gaseous GaCl2(StBu), name: (tert-butanethiolato)dichlorogallium by binary-encounter-Bethe (BEB) theory on G0W0 levels//ωB97X-D3(BJ) (remark: not checked against measurements) => electron-impact ionization rate coefficient (Maxwellian electrons, kT = 2 eV) 5.1e-16 m³/s, electron-impact ionization rate coefficient (Maxwellian electrons, kT = 3 eV) 4.6e-15 m³/s, electron-impact ionization rate coefficient (Maxwellian electrons, kT = 5 eV) 3.2e-14 m³/s, electron-impact ionization rate coefficient (Maxwellian electrons, kT = 10 eV) 1.7e-13 m³/s
an O vacancy with added N near the interface of amorphous HfO2 on amorphous SiO2, 5.5 Å into the amorphous HfO2 from interface 1 by HSE06 hybrid DFT (remark: one site in one model) => net spin moment (charge state +2) 1 μB, length of the N atom's shortest bond, to O (charge state +2) 1.302 Å, intrinsic atomic orbital (IAO) charge of the N atom (charge state +2) -0.35 e, largest Hirshfeld spin of one atom, on O (charge state +2) 0.42 μB